hexagonal Pt2Si3 (0001) deposited on rhombohedral RbSmS2 (10-14) was studied in r2SCAN+rVV10 with HSE06 band edges (remark: this method failed a lab check: a barrier's change between two metals on one substrate; 4f levels left out), where its electron barrier equals 0.79 eV and its hole barrier equals 2.30 eV.

P63/mmc Mg(10-11) on P-3m1 AgScSe2(10-12) was studied in r2SCAN+rVV10 with HSE06 band edges (remark: this method failed a lab check: a barrier's change between two metals on one substrate), where its electron barrier equals 0.27 eV and its hole barrier equals 1.08 eV.